Calculated properties

At the r²SCAN level, an O atom (bonded to 2 Ga and 1 Zn at 1.78 to 1.97 Å) in amorphous Ga-Zn oxide (Ga:Zn = 5:1) (defect-free, quenched sample 3) (remark: such values missed their lab check; a learned potential made the glass) shows a nuclear quadrupole coupling constant C_Q of ¹⁷O of 5.67 MHz and a quadrupolar asymmetry parameter η<sub>Q</sub> of 0.29. According to r²SCAN, an O atom (bonded to 1 In and 2 Zn at 1.92 to 2.07 Å) in amorphous In-Zn oxide (In:Zn = 1:2) (defect-free, quenched sample 3) (remark: such values missed their lab check; a learned potential made the glass) has a nuclear quadrupole coupling constant C_Q of ¹⁷O of 4.45 MHz and a quadrupolar asymmetry parameter η<sub>Q</sub> of 0.20.